At the rev-vdW-DF2 level, SiH3Cl adsorbed on the Mo (321) facet (remark: this method missed its lab check; some starts fell apart, so it may be short-lived) shows a chemisorption or physisorption energy (negative if bound) of -2.28 eV and a formation energy referenced to gas-phase SiH4, HCl and H2 of -3.04 eV. According to r2SCAN, the +2 charge state of a peroxide created by self-trapping of holes in a-In-Zn-O (In-to-Zn ratio of 1 to 3) (remark: a learned potential made the glass; not checked against measurements, and a related check on crystals missed) has a SD of ε(+2/0) over sites at the valence band top of 0.24 eV and a standard deviation σ of the height of the (+2/0) defect transition level above the valence band edge, over sites at the VB top of 0.21 eV. According to r2SCAN+rVV10, vacancy-compensated Ba-doped Hf0.25Zr0.75O2 (monoclinic, P21/c) with 6.25% Ba on cation sites and 3.12% vacancies on O sites (0 GPa, Zr23Hf7Ba2O62 quasirandom supercell, single configuration) has an average low-frequency dielectric constant at constant strain of 19.7, a lowest eigenvalue of the clamped static dielectric tensor of 16.3, an intermediate principal low-frequency dielectric constant at constant strain, ionic plus electronic of 21.2 and a largest eigenvalue of the static dielectric tensor at fixed strain of 21.5. According to r2SCAN+rVV10, dicarbonyl(methylcyclopentadienyl)(nitrosyl)molybdenum adsorbed on a full inhibitor layer of acetic acid (bound by AcOH → C2H3O2* + ½ H2; 5.6 per nm²) on pristine (100) surface of TiN (1.78 nm² surface unit cell) (remark: not checked against measurements) has an energy change on adsorption of the intact molecule (negative if bound) of -0.51 eV. At the ωB97M-V//ωB97X-D3(BJ) level, the process e⁻ + InH2(NH3) → InH2⁻ + NH3 (DEA, gas phase) (remark: not checked against measurements) shows a 0 K thermochemical threshold energy of -0.78 eV. According to LAK on r2SCAN geometries, an O atom (bonded to 2 In, 1 Ga and 1 Zn; 2.92 Å from the defect) at an O vacancy holding one H (charge -1; as H on metal; the missing O was bonded to 2 In and 1 Zn; nearest metals In at 1.9 Å, Zn at 2.2 Å, In at 2.2 Å, Ga at 3.3 Å and Ga at 3.6 Å) in amorphous InGaZnO4 (remark: such values missed their lab check; a learned potential made the glass; it may ionize in a larger cell; metals trap two of the electrons, and in HSE06 such forms are almost never as stable as charge +1; includes a lasting rearrangement of the glass; the sign means little, as η is near 1) has a ¹⁷O NMR quadrupolar coupling parameter C_Q of -2.05 MHz. At the LAK on r2SCAN geometries level, an O atom (bonded to 1 Ga and 2 Zn; 2.87 Å from the defect) at an O vacancy (charge 0; the missing O was bonded to 1 Ga and 2 Zn; nearest metals Ga at 1.6 Å, Zn at 1.7 Å, Zn at 2.4 Å, Zn at 2.8 Å and Zn at 2.8 Å) in amorphous GaZnO_x (Ga/Zn = 1/5) (remark: such values missed their lab check; a learned potential made the glass; the sign means little, as η is near 1) shows a ¹⁷O NMR quadrupolar coupling parameter C_Q of -3.27 MHz. At the r2SCAN with half a core hole level, an O atom (neighbours Zn at 1.82 Å (which has 4 O), Zn at 1.89 Å (4 O), Zn at 1.91 Å (4 O); 2.63 Å from the defect) at an O vacancy (charge +2; the missing O was bonded to 1 Ga and 2 Zn; nearest metals Zn at 1.9 Å, Ga at 2.4 Å, Zn at 2.5 Å, Ga at 2.8 Å and Zn at 3.6 Å) in a-In–Ga–Zn–O with cation ratio In:Ga:Zn = 1:3:6 (convolved with a 1 eV broadening function, energies calibrated on the observed peak of ZnO) (remark: not checked against measurements; a learned potential made the glass) shows an oxygen K-edge photoabsorption cross section at peak 1 of 3 of 0.74 Mb, a peak absorption cross section at the oxygen K edge (2nd peak out of 3) of 0.92 Mb and an O K-edge NEXAFS cross section at the 3rd of 3 maxima of 0.89 Mb. According to PBEsol, Y-doped wurtzite Al0.67Sc0.33N with Y on 16.7% of cation sites ((0001) film, 0% biaxial strain, one Al24Sc16Y8N48 SQS) (remark: not checked against measurements) has a √(C_33^D/ρ) of 7.49 km s⁻¹. At the RPBE level, Ar replacing Al in CuAl2 (I4/mcm) (remark: not checked against measurements) shows a relative formation energy of Ar (most stable site = 0) under extreme Cu-rich conditions, at which a native defect forms at no energy cost of 0.00 eV, a relative formation energy of Ar (most stable site = 0) under extreme Al-rich conditions, at which a native defect forms at no energy cost of 0.00 eV and a defect formation energy relative to the lowest-energy Ar site, with chemical potentials halfway between their extremes of 0.00 eV. At the r2SCAN level, an O vacancy close to the interface between Al2O3 and 4H-SiC(0001) (interface 1, 4H-SiC (0001) (Si face)/amorphous Al2O3, d = 5.9 Å into the Al2O3, site bonded to 3 Al atoms) (remark: one site in one model; a metastable level in HSE06; includes a wider rearrangement of the stack; not converged with the cell's size; the same calculation in HSE06 missed its lab check) shows a thermodynamic transition level ε(+1/0) relative to the 4H-SiC valence band maximum of 1.15 eV. At the PBE0-D3(BJ)//ωB97X-D3(BJ) level, the gas-phase dissociative ionization e⁻ + GeH3(NMe2) → GeH2(NMe2) + H⁺ + 2 e⁻ (remark: not checked against measurements) shows a 0 K thermochemical threshold energy of 16.83 eV. According to LDA on r2SCAN+rVV10 geometries, a free-standing (112) film of 8 cation layers cut from tetragonal (P42/nmc) HfO2 (indexed on a 3.6 × 3.6 × 5.2 Å cell, with 4 H2O taken up on each face per 36 Å² cell) (remark: not checked against measurements; it may have no barrier to the lower form; some molecules are loosely bound and turn easily; sensitive to the arrangement of H; only metastable) has a magnitude of the vacuum-level step across the film of 0.00 eV. According to LAK on r2SCAN geometries, an O atom (bonded to 4 In; 3.03 Å from the defect) at an O vacancy (charge 0; the missing O was bonded to 3 In and 1 Ga; nearest metals In at 1.7 Å, In at 2.0 Å, Ga at 2.2 Å, In at 2.7 Å and Ga at 3.3 Å) in amorphous InGaO_x (In/Ga = 2/1) (remark: such values missed their lab check; a learned potential made the glass; includes a lasting rearrangement of the glass) has a ¹⁷O NMR quadrupolar coupling parameter C_Q of 1.01 MHz. According to r2SCAN+rVV10//rev-vdW-DF2, the formation of CH3* and CH2* from C2H5* on (021)-oriented C49-TiSi2 with silicon termination (axis convention a < c < b) (remark: not checked against measurements) has a reaction energy at infinite separation of the adsorbed species of -0.14 eV. According to LDA, GaN, layered hexagonal, buckling suppressed by constraint, Y dopant on 8.33% of cation sites (lattice-matched in plane to wurtzite (0001), biaxially strained by +3%, one SQS supercell (Ga44Y4N48)) (remark: not checked against measurements) has a ΔE relative to the wurtzite film of 366.8 meV per formula unit. According to PBE0-D3(BJ)/SMD//B3LYP-D4, the aqueous cleavage of the Si-N bond of Si(OH)2-NH in the ring Si(OH)2NH(SiH2NH)2 (a cluster model of silicon nitride) by OH⁻ (3 further explicit waters, etchant at 1 mol/L, an alternative to the lowest path found, associative path) (remark: this method missed its lab check; ωB97M-V's Si-N barriers are far below those from measured etch rates) has an activation free energy at 25 °C (largest rise from the reactants or any earlier minimum) of 55.5 kJ/mol. At the PBE0-D3(BJ)//ωB97X-D3(BJ) level, the abstraction CoCl2(g) + CH3(g) → CoCl(g) + CH3Cl(g) (remark: the same calculation in ωB97M-V missed its lab check on transition metals' reaction enthalpies) shows a ΔH_r(T = 298 K) of 50.0 kJ/mol. According to HSE06 (partly with r2SCAN force constants) + T-matrix and Boltzmann transport, interstitial Fe in diamond cubic Si (Fd-3m) (charge +1, 3 unpaired electrons, no free-carrier scattering, 1e20 defects/cm³) (remark: the same calculation in r2SCAN missed its lab check on dopants that give free carriers; leaves out scattering by the defect's spin or reorientation; rough, as its electronic state depends on the k-points) has a lattice thermal conductivity (LTC) at T = 200 K of 125 W/mK, a lattice thermal conductivity (LTC) at T = 400 K of 65.7 W/mK and a lattice thermal conductivity (LTC) at T = 600 K of 46.1 W/mK. According to HSE06-D3(BJ)//r2SCAN+rVV10, the reaction Mo(PhEt)(PhEt·H)* + H2 → Mo(PhEt·H)(H2)* + PhEt (with the co-reactant's H-H bond parted) on amorphous SiO2 with 4.1 OH per nm², carrying the product of O-H* + Mo(PhEt)2 → O-Mo(PhEt)(PhEt·H)* (1.45 nm² surface unit cell) (remark: not checked against measurements; a structure isn't fully relaxed; one patch of a glass that a learned potential made; the precursor's own reaction is doubtful; the slab has a lower form) has a ΔE_rxn (separated reactants → separated products) of 2.21 eV. According to ωB97M-V/C-PCM//B3LYP-D4, the HF2⁻ pathway for Si–O cleavage of the SiO_xN_y model cluster Si(OSiH3)2(NH2)-OSiH3 in water (1 M etchant, 3 more waters treated explicitly, associative channel) (remark: this method missed its lab check; in ωB97M-V/SMD it lies below a neighboring minimum, so is no barrier from that side) has a Gibbs free energy of the first transition state (Si-F bond formation) relative to the separated reactants at 25 °C of 55.5 kJ/mol. At the r2SCAN+rVV10 level, the reaction Hf(NEtMe)4 → HfC12H32N4* (in which the surface's N-Si bond parts; Hf(NEtMe)4 = tetrakis(ethylmethylamido)hafnium) on amorphous Si3N4 with 4.3 NH2 and 4.3 NH per nm² (2.33 nm² cell) (remark: one patch of a glass that a learned potential made; other bonds change too; the slab has a lower form) shows a d_TS(N–Si) of the bond formed in the reaction of 2.49 angstrom, a d_TS(N–Si) of the bond cleaved in the reaction of 2.32 angstrom and a lower bound for the imaginary normal-mode frequency of the first-order saddle point of 225 cm^-1. At the r2SCAN-D4//ωB97X-D3(BJ) level, the vapor-phase elimination of atomic O from SiOI2 to give SiI2 (remark: not checked against measurements) shows an energy required to break the bond at T = 0 K of 5.64 eV. At the PBEsol on r2SCAN geometries level, Cu impurity in W (Pm-3n) (remark: the same calculation in r2SCAN missed its lab check on differences between solutes) shows an equilibrium vacancy-mechanism diffusion activation energy Q, measured from its lowest-energy site of 6.57 eV. According to PW6B95-D3(BJ)//ωB97X-D3(BJ), the product complex of the gas-phase reaction Hf(CH3)2Cp2 + SiF(OSiH3)3 → Hf(CH3)Cp2F + Si(CH3)(OSiH3)3 (singlet; second reactant: a molecular model of a fluoride; surface modeled: silica) (remark: not checked against measurements) has a H − H(separated reactants) at 298 K of -115.4 kJ/mol. At the B2GP-PLYP-D3(BJ)//ωB97X-D3(BJ) level, the gas-phase dissociation Htfac → tfac + H (parent molecule: trifluoroacetylacetone (enol), tfac: the neutral radical of the trifluoroacetylacetonato ligand) (remark: not checked against measurements) shows an energy required to break the bond at T = 0 K of 4.10 eV. At the PBEsol ΔSCF on HSE06 geometries level, a Si atom (bonded to 4 Si at 2.35 to 2.36 Å; 8.7 Å into the Si from the interface) in a stack of nitrided SiO2 on Si(001) (remark: atoms' shifts narrowly missed their lab check; one small model of the interface; the frozen core made Si's shifts 12% too large in test molecules) shows a Si 2p BE shift (reference: mean Si⁰ peak position inside the Si layer) of 0.00 eV, a Si 2p binding-energy shift in the initial-state approximation, referenced to the mean line inside the silicon of 0.00 eV and a Si 2p binding-energy shift due to final-state effects (reference: average line inside the silicon) of 0.00 eV. At the HSE06 level, Fe replacing Si in 4H-SiC (4H polytype, charge 0, spin 2, on the hexagonal site of Si, about Cs symmetry, nucleus: Fe with 4 C at 1.98 Å, part of the defect and with the most spin) shows a Voronoi spin population of the atom of 3.647 electrons, a s contribution to the site's PAW-sphere spin magnetisation of 0.024 electrons, a p-orbital spin population in the atom's PAW sphere of 0.091 electrons and a d-orbital spin population in the atom's PAW sphere of 3.407 electrons. According to r2SCAN, F replacing O next to a H interstitial in alpha-Al2O3 (R-3c) (charge -2, C1 symmetry, local vibrational mode: the 3rd highest of 3, a bend or wag of H across its bonds to Al and Al) has a KE(defect H)/KE(mode) of 0.79 and an angle between the c axis and the displacement of the defect H atom of 89 deg. According to TASK, amorphous tin-zinc oxide with a cation ratio of Sn:Zn = 1:1 (remark: a learned potential made the glass; not checked against measurements) has a mean m_n* of 0.277 m0. According to r2SCAN ΔSCF on r2SCAN+rVV10 geometries, a Ga atom (in C2H6Ga; bonded to 2 C, and to 2 Ni of the surface) of reacted GaMe3 (split into C2H6Ga (on Ni) and CH3 (on Al and Ni)) on bare, unpassivated (110) NiAl (coverage = 1.08/nm2) (remark: its lab check passed, but had no case like this; its calibration, in a metal, may not carry over; other products may be lower) has an E_B(Ga 2p3/2) (E_F = 0, calibrated to one experimental line) of 1116.15 eV. According to PBE0-D3(BJ)//ωB97X-D3(BJ), gaseous GeH2I (name: iodogermyl radical) (remark: not checked against measurements) has a vertical ionization energy of 8.45 eV, an adiabatic ionization energy (AIE) of 7.72 eV and an adiabatic electron affinity (AEA) of 2.45 eV.